| Formula | Symmetry | Theory | Result |
|---|---|---|---|
| AgMnInTe3 | Cm | r2SCAN+rVV10 | root-mean-square displacement of Ag along one axis at 298 K 0.186 Å; root-mean-square displacement of Mn along one axis at 298 K 0.148 Å; root-mean-square displacement of In along one axis at 298 K 0.140 Å; root-mean-square displacement of Te along one axis at 298 K 0.139 Å |
| CH3CsN2O | P212121 | r2SCAN+rVV10 | root-mean-square displacement of Cs along one axis at 298 K 0.161 Å; root-mean-square displacement of C along one axis at 298 K 0.135 Å; root-mean-square displacement of O along one axis at 298 K 0.165 Å; root-mean-square displacement of N along one axis at 298 K 0.163 Å; root-mean-square displacement of H along one axis at 298 K 0.192 Å |
| As3O9Sc | Cc, No. 9 | r2SCAN meta-GGA | root-mean-square displacement of Sc along one axis at 298 K 0.087 Å; root-mean-square displacement of As along one axis at 298 K 0.087 Å; root-mean-square displacement of O along one axis at 298 K 0.120 Å |
| ordered CuIn0.5Al0.5Se0.5S1.5 | P1, No. 1 | r2SCAN meta-GGA | root-mean-square displacement of Cu along one axis at 298 K 0.128 Å; root-mean-square displacement of In along one axis at 298 K 0.102 Å; root-mean-square displacement of Al along one axis at 298 K 0.094 Å; root-mean-square displacement of Se along one axis at 298 K 0.095 Å; root-mean-square displacement of S along one axis at 298 K 0.095 Å |
| AsO4Ru | I41md, No. 109 | r2SCAN meta-GGA | root-mean-square displacement of Ru along one axis at 298 K 0.046 Å; root-mean-square displacement of As along one axis at 298 K 0.055 Å; root-mean-square displacement of O along one axis at 298 K 0.069 Å |
| Ag2BaSSe3Si | P1, No. 1 | r2SCAN+rVV10 | root-mean-square displacement of Ag along one axis at 298 K 0.176 Å; root-mean-square displacement of Ba along one axis at 298 K 0.116 Å; root-mean-square displacement of Si along one axis at 298 K 0.100 Å; root-mean-square displacement of Se along one axis at 298 K 0.114 Å; root-mean-square displacement of S along one axis at 298 K 0.116 Å |
| O8P2RbW | P21/c, No. 14 | r2SCAN+U | root-mean-square displacement of Rb along one axis at 298 K 0.142 Å; root-mean-square displacement of W along one axis at 298 K 0.080 Å; root-mean-square displacement of P along one axis at 298 K 0.082 Å; root-mean-square displacement of O along one axis at 298 K 0.117 Å |
| Li2ZnGeS4 | Pc | r2SCAN meta-GGA | root-mean-square displacement of Li along one axis at 298 K 0.142 Å; root-mean-square displacement of Zn along one axis at 298 K 0.113 Å; root-mean-square displacement of Ge along one axis at 298 K 0.093 Å; root-mean-square displacement of S along one axis at 298 K 0.107 Å |
| BeCd4Se5 | I-4, No. 82 | r2SCAN+rVV10 | root-mean-square displacement of Cd along one axis at 298 K 0.136 Å; root-mean-square displacement of Be along one axis at 298 K 0.115 Å; root-mean-square displacement of Se along one axis at 298 K 0.114 Å |
| Mn2RhSe4 | Cm | r2SCAN meta-GGA | root-mean-square displacement of Mn along one axis at 298 K 0.108 Å; root-mean-square displacement of Rh along one axis at 298 K 0.083 Å; root-mean-square displacement of Se along one axis at 298 K 0.096 Å |
| NiO8P2V | P21/m, No. 11 | r2SCAN+U | root-mean-square displacement of Ni along one axis at 298 K 0.073 Å; root-mean-square displacement of V along one axis at 298 K 0.064 Å; root-mean-square displacement of P along one axis at 298 K 0.064 Å; root-mean-square displacement of O along one axis at 298 K 0.081 Å |
| MnIn2Se2S2 | C2 | r2SCAN+rVV10 | root-mean-square displacement of Mn along one axis at 298 K 0.126 Å; root-mean-square displacement of In along one axis at 298 K 0.121 Å; root-mean-square displacement of Se along one axis at 298 K 0.119 Å; root-mean-square displacement of S along one axis at 298 K 0.121 Å |